Crystal, Symmetry, Functional, Remark, Enthalpy of formation [eV per atom], experiment
Cr3GaP, Pm-3m, PBEsol, -, 0.5, -
ordered Ga0.25Sc0.75N, P4/mmm, PET-OMat-S (machine-learned potential), -, -1.4, -
Hf3S4Se2, P-3m1, rev-vdW-DF2, doubtful: it includes the strain energy of another functional's geometry, -1.7, -
Fe3Si, Fm-3m, WC, doubtful: it includes the strain energy of another functional's geometry, -0.4, formation enthalpy = -93.8 kJ/mol (298 K)
B3As2Sb, Cc, PBE, -, 0.1, -
MnPbI4, R-3m, PBE+D3(BJ), -, -0.8, -
V2CaO6, C2/m, BLYP, -, -2.9, formation enthalpy = -2335.5 kJ/mol (298 K)
Ba3VO5, I4/mcm, r2SCAN, -, -2.9, -
ordered Hf0.75Zr0.25O2, P-4m2, TPSS, doubtful: it includes the strain energy of another functional's geometry, -3.6, -
InCuS, Pma2, PBEsol, doubtful: it includes the strain energy of another functional's geometry, 0.0, -
ZrGe2S2O4, P1, r2SCAN, -, -1.8, -
ordered Ge0.5Si0.5O2, P-3m1, r2SCAN, doubtful: it includes the strain energy of another functional's geometry, -2.3, -
Sr3CoIrO6, C2/c, PBE+U, -, -2.3, -
Al3N2As, P3m1, LAK, -, -0.8, -
Pb4P, I4/mmm, PBEsol, -, 0.1, -
rock salt HfN, -, r2SCAN, -, -1.9, "formation enthalpy = -88.2 kcal/mol (B1, 298 K)"
ordered Ba0.5Ca0.5HfO3, P4/mmm, PBE, -, -3.3, -
MgAl2S2Se2, C2, PET-OMat-S (machine-learned potential), -, -1.1, -
TiTaHf2O8, Pmm2, r2SCAN, doubtful: it includes the strain energy of another functional's geometry, -3.3, -
RuMg3C4, Immm, PBEsol, -, 0.2, -
Al4In2N3Sb3, P3m1, rVV10, -, -0.3, -
HfTiV2O8, Imm2, LAK, doubtful: it includes the strain energy of another functional's geometry, -3.1, -
In3PAs2, P3m1, PET-OMat-S (machine-learned potential), -, -0.2, -
Cr3Li2SbO8, R-3m, PBE+U, -, -2.3, -
WNb, Pm-3m, rSCAN, doubtful: it includes the strain energy of another functional's geometry, 0.0, -
Ho4Mn3Sb2Bi6, P-4m2, PBE, -, -0.3, -
VTi3Si8, Amm2, SCAN, doubtful: it includes the strain energy of another functional's geometry, -0.5, -
ordered HfSe1.2Te0.8, P3m1, r2SCAN, doubtful: it includes the strain energy of another functional's geometry, -1.3, -
TaGeSi, P4mm, LDA, -, -0.4, -
In2RuLi, Fm-3m, LDA, -, -0.2, -
ordered Sn0.5Si0.5C, R3m, PBE, -, 0.6, -
ordered Zr0.5Hf0.5Si, Pmmm, r2SCAN, doubtful: it includes the strain energy of another functional's geometry, -0.5, -